{"compound": "LiSmHoAl", "space_group": "F-43m, No. 216", "method": "PBEsol, Reuss's bound at 300 K", "PBEsol Reuss bulk modulus K_R at 300 K [GPa]": 48}